First-principles data

* P4mm PbZr$_{0.5}$Ti$_{0.5}$O$_3$(001) ferroelectric capacitor with SrO-terminated SrMoO$_3$(001) top and bottom electrodes in short circuit, 17 cation planes thick, ending in (Zr,Ti)O2, ordered alloy, cubic perovskite SrMoO3 strained to fit the film, abrupt single-domain model, at the interface that the polarization points toward: r2SCAN+rVV10 (remark: not checked against measurements) areal density of contacts between zirconium in the film and strontium in the electrode 12.6 per nm², shortest contact distance between film Zr and electrode Sr atoms 3.59 Å, mean contact distance d(Zr_film–Sr_electrode) 3.59 Å, areal density of contacts between lead in the film and strontium in the electrode 6.3 per nm², shortest contact distance between film Pb and electrode Sr atoms 4.07 Å, mean contact distance d(Pb_film–Sr_electrode) 4.07 Å